Calculated properties

We ran G0W0@ωB97X-D3(BJ)//ωB97X-D3(BJ) on gaseous SnH2(NCMe) (name: (acetonitrile)dihydridotin) and found that its BE of occupied level 1 (levels counted from the highest, degeneracies grouped) is 7.5 eV.

When the reaction B-C + CH3OH → B-OCH3 + H-C of one molecule with one B-C bond in amorphous Si28B24N54C8H10 cell representing SiBCN with 8 at.% H (avg. over 3 typical bond sites) is calculated with rev-vdW-DF2 on r²SCAN+rVV10 geometries (remark: the same calculation in r2SCAN+rVV10 missed its lab check on reaction energies; the glass is a bond-switching model; this glass's gap and easiest reactions may be those of defects; many such bonds gave no path), the energy change on reaction, starting from the free gas and the gas-free glass (negative when favoured) is 0.85 eV.

We ran binary-encounter-Bethe (BEB) theory on Hartree-Fock orbitals with an ωB97M-V threshold on gaseous SbMe2(tBu) (name: (tert-butyl)dimethylantimony) (remark: not checked against measurements) and found that its electron-impact TICS at 10 eV is 0.641 Å², its electron-impact TICS at 12 eV is 1.61 Å², its electron-impact TICS at 15 eV is 3.50 Å², its electron-impact TICS at 20 eV is 8.33 Å², its electron-impact TICS at 30 eV is 15.2 Å² and its electron-impact TICS at 50 eV is 20.5 Å².

We ran PBEsol ΔSCF on r²SCAN+rVV10 geometries on an F atom (in a molecule with no bond to the surface; bonded to C; one of 3 alike) of intact adsorbed CF3COOH on α-cristobalite SiO2(101) slab terminated by 2.4 Me3SiO and 2.4 OH groups per nm² of surface (adsorption density 0.61 nm⁻²) (remark: its lab check passed, but had no case like this; one of several forms of this termination; at best metastable, as a reacted form is lower) and found that its binding energy Eb of the fluorine 1s level with respect to the vacuum level of the surface without adsorbates (calibrated to one measured line) is 693.38 eV.